An In-on-Si substitution (InSi) in 4H-silicon carbide (P63mc, No. 186) (4H polytype, charge 0, spin 1/2, on the hexagonal site of Si, about C1 symmetry, nucleus: Si with 4 C at 1.86 to 1.90 Å, 1.86 Å from the atom with the most spin) was studied in PBEsol on HSE06 geometries (remark: the isotropic part lacks core polarization), where its ²⁹Si Fermi contact term equals 11.9 MHz and its anisotropic part b of the silicon-29 hyperfine interaction (where A∥ = a + 2b) equals -1.88 MHz. Within r2SCAN on HSE06 geometries, a substitutional Mg atom (MgSi) in c-silicon (charge +1, spin 3/2, about Td symmetry, nucleus: Si with 4 Si at 2.33 to 2.36 Å, 3.9 Å from the atom with the most spin, mean of 12 alike) (remark: a mean over unlike nuclei or directions; the isotropic part lacks core polarization) is found to have a ²⁹Si Fermi contact term of -0.19 MHz and an anisotropic part b of the silicon-29 hyperfine interaction (where A∥ = a + 2b) of -1.11 MHz. A Ge-on-N substitution (GeN) in beta-silicon nitride (charge +2, spin 1/2, on the N site with 3 Si at a mean 1.73 Å, about C1 symmetry, nucleus: Si with 3 N at 1.69 to 1.72 Å and 1 Ge at 2.23 Å, 2.23 Å from the atom with the most spin) was studied in PBEsol on HSE06 geometries (remark: this charge is never the stable one; the isotropic part lacks core polarization), where its ²⁹Si Fermi contact term equals -15.3 MHz and its anisotropic part b of the silicon-29 hyperfine interaction (where A∥ = a + 2b) equals -3.57 MHz.